Computed values

1. Al2 Br5 I1 Sn1 [No. 1]: SOGGA11 (remark: doubtful: it includes the strain energy of another functional's geometry) ΔE_mix vs. R3 Al2SnI6 and R3 Al2SnBr6 8.094 meV per atom